Computed values

Calculations on a Ga vacancy near the interface of pseudomorphic Al0.5Ga0.5N on GaN(0001) (3.5 Å into the Al0.5Ga0.5N from interface 2, the N face, (000-1), of GaN against Al0.5Ga0.5N, at a site bonded to 4 N) with HSE (remark: one site in one model; the defect moves or rebonds away from this site; this method missed its lab check; includes rebonding) yield a mass-weighted displacement ΔQ between the charge states (+3/0) of 11.3 amu^½ Å.
Calculations on the F-O pair (F off-centre on a vacant Ir site and O off-centre on a vacant Ir site) in Ir (space group Fm-3m) (108-site supercell) with PBEsol on rescaled r2SCAN geometries (remark: not checked against measurements; may include binding to the vacancies beside the guests; the two sharing one site, which wasn't tried, may be lower; the interaction reaches far, so further shells and periodic images may matter; only an order of magnitude, with no vibrational entropy) yield a log10 of the equilibrium pairing constant (the pairs' concentration over the product of the lone atoms', all per host atom, in dilute solution at 100 °C) of 18.4 and a log10 of the equilibrium pairing constant (the pairs' concentration over the product of the lone atoms', all per host atom, in dilute solution at 400 °C) of 10.2.
With r²SCAN, we obtain for ZrO2:Ga (12.5 cat%) in the monoclinic P21/c phase with compensating V_O on 3.12% of sites (in-plane cell vectors of the polar phase's (111) plane scaled by 0% biaxial strain, own orientation of lowest energy, one special quasi-random Zr28Ga4O62 cell) (remark: not checked against measurements; the monoclinic phase is strongly distorted) a shortest edge of the pseudocubic cell of 5.091 Å, a middle edge of the pseudocubic cell of 5.174 Å and a longest edge of the pseudocubic cell of 5.429 Å.
Calculations on N transfer from adsorbed HfNBr to the Hf/N-terminated HfN(100) surface to give HfBr* and N* with r2SCAN+rVV10//rev-vdW-DF2 (remark: the same calculation in rev-vdW-DF2 missed its lab check) yield an activation barrier from the adsorbed reactant of 3.37 eV.
With LC-ωPBE-D3(BJ)/SMD//B3LYP-D4, we obtain for the solution-phase process SiF(NH2)2(N(SiH3)2) + H2O2 → SiF(NH2)2(OOH) + SiH3(NHSiH3) (solvent: water) (non-ionized species at 1 mol·L⁻¹ in pure water, solvent not modeled explicitly) (remark: checked against only a few measurements) a Gibbs energy of reaction at 25 °C of -10.1 kJ/mol.
Calculations on aqueous-phase scission of the silicon–germanium bond in Si(OH)F2-GeH3 (a molecular model for SiGe) by the F⁻ ion (1 M etchant, 3 more waters treated explicitly, associative channel, distinct from the lowest-lying path found) with LC-ωPBE-D3(BJ)/SMD//B3LYP-D4 (remark: this method missed its lab check; ωB97M-V's barriers for Ge and SiGe are far above those from measured etch rates) yield a Gibbs energy barrier at 25 °C (largest rise from the reactants or any minimum reached first) of 76.6 kJ/mol.
With r²SCAN, we obtain for a Ga atom (neighbours O at 1.87, 1.87, 1.94, 1.99 and 2.07 Å; nearest metal In at 3.20 Å) in amorphous In-Ga-O with In:Ga = 3:1 (defect-free quenched configuration #5) (remark: not checked against measurements; a learned potential made the glass) an initial-state Ga 1s binding-energy shift (relative to its element's mean in the defect-free film) of 0.21 eV.
Calculations on the 36 Ga atoms in amorphous In-Ga oxide (In:Ga = 1:1) (defect-free, quenched sample 8) with r²SCAN (remark: not checked against measurements; a learned potential made the glass) yield a standard deviation over atoms of the initial-state Ga 1s shift of 0.28 eV, a lowest initial-state Ga 1s binding-energy shift (relative to their mean) of -0.42 eV and a highest initial-state Ga 1s binding-energy shift (relative to their mean) of 0.61 eV.
With r²SCAN, we obtain for an ordered alloy with Te substituting for 1 of 8 As atoms in GaAs (space group F-43m, #216) (neutral Ga8As7Te supercell, space group F-43m, uniaxial tension along [111], all other stress components relaxed) a distance between the Ga-Te neighbours that the load stretches most (at 0% tensile strain) of 2.700 Å, a distance between the Ga-Te neighbours that the load stretches most (at 1% tensile strain) of 2.706 Å, a distance between the Ga-Te neighbours that the load stretches most (at 2.5% tensile strain) of 2.727 Å, a distance between the Ga-Te neighbours that the load stretches most (at 5% tensile strain) of 2.770 Å, a distance between the Ga-Te neighbours that the load stretches most (at 7.5% tensile strain) of 2.832 Å and a distance between the Ga-Te neighbours that the load stretches most (at 10% tensile strain) of 2.907 Å.
With r2SCAN+rVV10 on r2SCAN geometries, we obtain for the recoil ejection of F from the surface of (-111) surface of monoclinic HfO2, hydroxylated with 2.3 terminal and 2.3 bridging OH groups per nm², after addition of 0.8 HF per nm² (momentum imparted along the outward normal to F lying 0.16 Å below the uppermost atom and held to the surface by 1 F-Hf bond, 1.31 nm² surface cell at 0 K) (remark: not checked against measurements) a frozen-atom removal energy (to take neutral F far away with every atom frozen) of 7.25 eV.
Calculations on Hf-for-W substitution in amorphous W36Si14N50 (avg. over sites) with r²SCAN (remark: not checked against measurements; a learned potential made the glass; only 2 sites gave a value; sites were chosen for an easy hop of the host's atom) yield a binding energy to a neighbouring W vacancy (positive if they attract) of 0.50 eV and an activation energy of the vacancy hop relative to W's own (barrier difference less binding) of -0.93 eV.
With r2SCAN+rVV10//rev-vdW-DF2, we obtain for AlI3* → AlI2* + I* on an Al3Sc(111) slab (Al/Sc-terminated) with a preadsorbed Cp coverage of 3.0 nm⁻² (A = 2.03 nm²) (remark: the same calculation in rev-vdW-DF2 missed its lab check on clean surfaces' barriers; may include a further rebuilding of the surface; it binds differently on the clean surface; the clean surface's cell may differ in width) an energy of the transition state less that on the clean surface, both relative to the gas of 1.76 eV.
With r2SCAN+rVV10, we obtain for the band of the rock of NH2 bonded to Mo and N (mixed with the twist of NH2 bonded to Mo and N; bend of NH bonded to two Mo and N; one mode per cell) at the reacting site after the step N2H4 → NHNH2* + H* (N2H4 dissociates at a bond to H) on Mo(110)-(2×1)-O with O in threefold hollows at half-monolayer coverage (simulation cell of 1.1 nm²) (remark: the product may have lower forms) a share of the named motion in the band of 58 %.
Calculations on the band of the scissor of BH2 bonded to two Si (one mode per cell) at the reacting site after the step BH3(g) → BH2* + H* (at neighbouring atoms of two dimers in one row (bare Si and bare Si)) on otherwise H-covered Si(001)-2×1 (2.4 nm² cell) with r2SCAN+rVV10 (remark: the product may have lower forms) yield a harmonic wavenumber of 1095 cm-1 and a harmonic wavenumber with D in place of H of 853 cm-1.
Calculations on a bilayer of H-MoSeTe (Te-Mo-Se from the bottom) on H-MoSeTe (Se-Mo-Te from the bottom) sliding from AbA BcB to AbA CaC stacking (stacking sequence read from the bottom up, capital letters denote anions) with r2SCAN+rVV10 (remark: not checked against measurements) yield an energy of a shear domain wall (Frenkel-Kontorova model) of 0.795 eV/nm, an energy of a tensile domain wall (Frenkel-Kontorova model) of 1.272 eV/nm and a width of a tensile domain wall (Frenkel-Kontorova model) of 6.67 nm.
With harmonic transition-state theory on optB88-vdW//rev-vdW-DF2, we obtain for *RhCl(PF3)2 + *Si → *Rh(PF3)2 + *SiCl on Rh(211) (remark: the same calculation in rev-vdW-DF2 missed its lab check on barriers; a bond is so stretched that an adsorbate may be little more than its pieces; a lower path, on which other bonds change too, may exist; the barrier may be far too high, as the path may not begin at the reactant's lowest pose) a log10 of the forward rate constant in s⁻¹ (200 °C, per site at unit coverages) of -3.6, a log10 of the forward rate constant in s⁻¹ (300 °C, per site at unit coverages) of -0.8 and a log10 of the forward rate constant in s⁻¹ (400 °C, per site at unit coverages) of 1.2.
With HSE, we obtain for monoclinic HfO2, space group P21/c, with Sr on 3.12% and Mo on 3.12% of cation sites (σ = 0, single SQS configuration, Hf30SrMoO64) (remark: not checked against measurements) a shortest edge of the pseudocubic cell of 5.142 Å, a middle edge of the pseudocubic cell of 5.185 Å and a longest edge of the pseudocubic cell of 5.315 Å.
Calculations on a surface Ga atom (bonded to 5 O, and to O of the adsorbate; 1.8 Å below the adsorbate-free surface's top heavy atom) beside intact adsorbed HCOOH on (010) β-Ga2O3 hydroxylated to 5.8 bridging and 5.8 terminal OH/nm² (θ = 0.73 nm⁻²) with PBEsol ΔSCF on r2SCAN+rVV10 geometries (remark: its lab check passed, but had no case like this; partly dissociated, with a bond stretched by over 18%; its calibration, in a metal, may not carry over; at best metastable, as a reacted form is lower) yield a core-level Ga 2p3/2 binding energy (from the vacuum level of the adsorbate-free surface, calibrated to one measured line) of 1122.43 eV.
Calculations on the dissociation of adsorbed HCHO into adsorbed CH2 and O on Ru(0001) with 1.3 preadsorbed ethylbenzene molecules per nm² (1.59 nm² cell, PhEt: ethylbenzene) with harmonic transition-state theory on optB88-vdW//rev-vdW-DF2 (remark: the same calculation in rev-vdW-DF2 missed its lab check on clean surfaces' barriers) yield a log10 of the forward rate constant in s⁻¹ (200 °C) of 3.5, a log10 of the forward rate constant in s⁻¹ (300 °C) of 5.2, a log10 of the forward rate constant in s⁻¹ (400 °C) of 6.4 and a log10 of the backward rate constant in s⁻¹ (300 °C, per site at unit coverages) of -4.0.
Calculations on β-Si3N4(10-10) with 4.5 NH2 and 4.5 NH per nm², after adsorbing 6.0 HCl per nm² (1.32 nm² cell) with r2SCAN+rVV10 yield a highest occupied level of the slab's upper half (relative to vacuum) of -5.57 eV and a lowest unoccupied level of the slab's upper half (relative to vacuum) of -1.00 eV.
With rev-vdW-DF2, we obtain for Ru(chd) adsorbed on Al/Ru-terminated RuAl(110) (chd: 1,3-cyclohexadiene) a shortest bond from adsorbate Ru to surface Ru of 2.35 Å, a shortest bond from adsorbate Ru to surface Al of 2.63 Å, a longest Ru-C bond length within the adsorbate of 2.31 Å and a longest C-C bond length within the adsorbate of 1.54 Å.
With ωB97X-D3(BJ), we obtain for gaseous Ge(NH2)(dmamp)⁺ (doublet, cation of: amido(1-dimethylamino-2-methyl-2-propoxo)germanium) a shortest Ge-N distance (center to ligand) of 1.813 Å, a longest Ge-N distance (center to ligand) of 2.057 Å, a Ge-O distance of 1.760 Å, a N-Ge-N angle of 109 degrees, a smallest N-Ge-O angle of 90 degrees and a largest N-Ge-O angle of 107 degrees.
Calculations on gaseous TaH(CH3O)2Cp2 with ωB97X-D3(BJ) yield a dipole moment of 2.81 D.
With HSE06 (partly with r2SCAN force constants) + T-matrix and Boltzmann transport, we obtain for a vacancy on the O sublattice of ZnInGaO4 (space group R3m, #160) (ordered cell, site: O (nearest neighbors 1 Zn, 3 In), charge state: +2, defect conc.: 1e20 cm^-3, temperature: 300 K, relaxation-time approx., carrier scattering excluded) (remark: the same calculation in r2SCAN missed its lab check on dopants that give free carriers; the defect's scattering is probably a little low; the real, disordered material conducts heat much less well; a lower structure may have been missed; this charge state may not be the stable one) a phonon mean free path (below which 50% of the heat is carried) of 190 nm.